Computed values

r²SCAN predicts that Mg2InSn3 in P4/mmm has a 11 component of the elastic stiffness tensor in Voigt notation of 69.4 GPa, a 12 component of the elastic stiffness tensor in Voigt notation of 33.8 GPa, a 13 component of the elastic stiffness tensor in Voigt notation of 39.1 GPa, a 33 component of the elastic stiffness tensor in Voigt notation of 51.4 GPa, a 44 component of the elastic stiffness tensor in Voigt notation of 7.4 GPa and a 66 component of the elastic stiffness tensor in Voigt notation of 5.2 GPa.
r2SCAN+rVV10 predicts that C₂H₅CdN₃O₅S in P-1, #2 has a 11 component of the elastic stiffness tensor in Voigt notation of 54.5 GPa, a 12 component of the elastic stiffness tensor in Voigt notation of 15.3 GPa, a 13 component of the elastic stiffness tensor in Voigt notation of 29.4 GPa, a 22 component of the elastic stiffness tensor in Voigt notation of 24.3 GPa, a 23 component of the elastic stiffness tensor in Voigt notation of 20.1 GPa and a 33 component of the elastic stiffness tensor in Voigt notation of 37.5 GPa.